Calculated properties

intermetallic Ti3Co2Pt (P4/mmm)
functional: r2SCAN
density of states at the Fermi level: 0.89 per eV per atom

intermetallic Hf3Zn3Al (Imm2)
functional: r2SCAN
density of states at the Fermi level: 0.57 per eV per atom

AuSbPo (C2/c)
functional: r2SCAN+rVV10
density of states at the Fermi level: 0.048 per eV per atom

intermetallic Ta3W2Pd (P4/mmm)
functional: r2SCAN
density of states at the Fermi level: 0.85 per eV per atom

VNi2Rh6 (C2/m)
functional: r2SCAN
density of states at the Fermi level: 1.13 per eV per atom

titanium manganese aluminum carbide (Ti2Mn4Al3C3) (C2/c)
functional: r2SCAN
density of states at the Fermi level: 0.41 per eV per atom

intermetallic Mg8Rh2In (C2/m)
functional: r2SCAN
density of states at the Fermi level: 0.30 per eV per atom

intermetallic Mg3Rh2PtIn3 (P-62m)
functional: r2SCAN
density of states at the Fermi level: 0.40 per eV per atom